Computed values

DFT-PBE predicts that A15 AuZr₃ (space group Pm3̄n) has a density of states within about 0.2 eV of the Fermi level of 1.086 states/eV per atom.
rSCAN predicts that AlB2-type yttrium diboride (-0.75% [11̄00] uniaxial strain) has a density of states within about 0.2 eV of the Fermi level of 0.286 states/eV per atom, a mean Fermi velocity of 6.571 10⁵ m/s, an energy relative to the unstrained cell of 0.809 meV/atom and a uniaxial stress, positive in tension of -2.743 GPa.
DFT (r2SCAN) gives GaB₃N₂P₂ (space group P3m1) a density of states within about 0.2 eV of the Fermi level of 0.204 states/eV per atom.
DFT-PBEsol predicts that NiAs-type titanium monoarsenide ((0001)-plane biaxial strain: +0.8%) has a density of states within about 0.2 eV of the Fermi level of 0.785 states/eV per atom, a mean Fermi velocity of 3.030 10⁵ m/s, an energy relative to the unstrained cell of 0.474 meV/atom and a mean in-plane stress, positive in tension of 1.172 GPa.
DFT-PBEsol gives a freestanding sheet of ReMoS₂Se₂ (in-plane strain: +0.75%, biaxial) a density of states within about 0.2 eV of the Fermi level of 0.493 states/eV per atom, an energy relative to the unstrained cell of 1.104 meV/atom and a mean in-plane stress, positive in tension of 0.842 N/m.
DFT (r2SCAN) predicts that L21 Zn₂CuAu has a density of states within about 0.2 eV of the Fermi level of 0.234 states/eV per atom and a mean Fermi velocity of 14.20 10⁵ m/s.
DFT (r2SCAN) predicts that SnIn₂Au₃ (space group C2/m) has a density of states within about 0.2 eV of the Fermi level of 0.269 states/eV per atom.
DFT (r2SCAN) predicts that ordered Hf₀.₅Zr₀.₅N (space group P3̄m1) (-1.5% [112̄0] uniaxial strain) has a density of states within about 0.2 eV of the Fermi level of 0.270 states/eV per atom, an energy relative to the unstrained cell of 4.305 meV/atom and a uniaxial stress, positive in tension of -7.490 GPa.
DFT (r2SCAN) gives CoSe (space group Fm-3m) (at 3 GPa) a density of states within about 0.2 eV of the Fermi level of 0.991 states/eV per atom and a mean Fermi velocity of 4.985 10⁵ m/s.
PW91 gives molybdenum diphosphide (space group C2/m) ((001)-plane biaxial strain: +3%) a density of states within about 0.2 eV of the Fermi level of 0.330 states/eV per atom.
WC predicts that NbTa₂N₃ (space group P6̄2m) ([11̄00], [112̄0] shear strain component = +1.5%) has a density of states within about 0.2 eV of the Fermi level of 0.127 states/eV per atom.
rSCAN predicts that rock-salt hafnium(III) nitride ((001)-plane biaxial strain: +1.5%) has a density of states within about 0.2 eV of the Fermi level of 0.290 states/eV per atom and a mean Fermi velocity of 11.16 10⁵ m/s.
DFT (LDA) predicts that PbFe₄Si₃ (space group R3) has a density of states within about 0.2 eV of the Fermi level of 1.044 states/eV per atom, a spin polarisation near the Fermi level of -47.62 % and a largest spin moment on one atom of 1.268 μB.
DFT-PBEsol gives MnS (space group P63/mmc) (remark: not the ground state) a density of states within about 0.2 eV of the Fermi level of 0.618 states/eV per atom, a spin polarisation near the Fermi level of -17.16 % and a largest spin moment on one atom of 1.970 μB. Measurements on MnS (α, Fm-3m) find an ordered moment of 5 μB (for Mn, low temperature, neutron diffraction).
DFT-PBEsol gives CoFeSi₄ (space group R3̄m) a density of states within about 0.2 eV of the Fermi level of 0.601 states/eV per atom.
DFT-PBEsol gives Ni₃CoGe₂Si₂ (space group Pm) ((001)-plane biaxial strain: -1.2%) (remark: doubtful: the differences between the cells may be largely numerical noise or rounding) a density of states within about 0.2 eV of the Fermi level of 0.283 states/eV per atom.
DFT-PBEsol predicts that rhombohedral elemental antimony (-1.5% biaxial strain parallel to (0001), zero out-of-plane strain) (remark: doubtful) has a density of states within about 0.2 eV of the Fermi level of 0.110 states/eV per atom.
DFT-PBE gives NbSbBr (space group P6̄m2) a density of states within about 0.2 eV of the Fermi level of 0.677 states/eV per atom.
DFT (LDA) gives Ni₃Ru (space group Pmmn) ([001], [100] shear strain component = +3.38%) a density of states within about 0.2 eV of the Fermi level of 1.751 states/eV per atom, an energy relative to the unstrained cell of 2.869 meV/atom and a shear stress of 2.454 GPa.
DFT (LDA) gives Te (space group Pm-3m) a density of states within about 0.2 eV of the Fermi level of 0.560 states/eV per atom.
DFT-PBEsol predicts that Tl₂SbBi (space group P4/mmm) (-2% [001] uniaxial strain) has a density of states within about 0.2 eV of the Fermi level of 0.469 states/eV per atom, a mean Fermi velocity of 6.561 10⁵ m/s, an energy relative to the unstrained cell of 1.321 meV/atom and a uniaxial stress, positive in tension of -0.853 GPa.
DFT-PBE predicts that VNb3P4 (space group Pmm2) (remark: doubtful) has a density of states within about 0.2 eV of the Fermi level of 0.283 states/eV per atom.
DFT-PBE predicts that CaNi2Ge2 (space group I4/mmm) has a density of states within about 0.2 eV of the Fermi level of 0.614 states/eV per atom.
DFT-PBE gives WLa₂MgO₆ (space group R3̄) ((112̄0)-plane biaxial strain: +3.6%) a density of states within about 0.2 eV of the Fermi level of 0.668 states/eV per atom, an energy relative to the unstrained cell of 21.34 meV/atom and a mean in-plane stress, positive in tension of 6.577 GPa.